Computed values

| Compound | Symmetry | Method | Remark | Result | lab value |
|---|---|---|---|---|---|
| HgCd4O5 | C2 | r2SCAN | - | formation energy from the elements -1.1 eV atom⁻¹ | - |
| InGaTe5 | I-4 | r2SCAN | - | density 5.66 g/cm3; energy relative to competing phases 5 meV/atom; crystal binding energy relative to isolated atoms 2.68 eV atom⁻¹ | - |
| Na2FeRuO4 | P2/m | r2SCAN+U | the magnetic order is undecided | total magnetic moment per atom 0.0 μ_B/atom | - |
| FeNiP | P21/m | r2SCAN | - | density 7.14 g/cm3; energy relative to competing phases 13 meV/atom; crystal binding energy relative to isolated atoms 4.66 eV atom⁻¹; electronic DOS g(EF) 0.24 per eV per atom | - |
| WNiBe | Cmcm | r2SCAN | - | computed electronic band gap 0.0 eV | - |
| CoF3 | P4_2/mnm | r2SCANh | - | computed lowest direct bandgap 2.96 eV; density 4.05 g/cm3 | CoF3 (phase not stated): density 3.88 g/cm³ (hexagonal crystals) |
| CuVF6 | P-1 | r2SCAN | - | density 3.91 g/cm3; energy relative to competing phases -28 meV/atom; crystal binding energy relative to isolated atoms 4.39 eV atom⁻¹ | - |
| calcite-type GaBO3 | - | r2SCAN+rVV10 | - | density 5.02 g/cm3; energy relative to competing phases -39 meV/atom; crystal binding energy relative to isolated atoms 5.98 eV atom⁻¹ | - |
| layered perovskite K2MgF4 | - | PBE0 | - | total magnetic moment per atom 0.0 μ_B/atom | - |
| BaSeO4 | Cmcm | r2SCAN | - | total magnetic moment per atom 0.0 μ_B/atom | - |
| Cs4CdP2 | R-3m | HSE06 | - | computed lowest direct bandgap 1.62 eV | - |
| CeY2As3 | P-3m1 | r2SCAN | - | mean atomic volume 26 Å³/atom | - |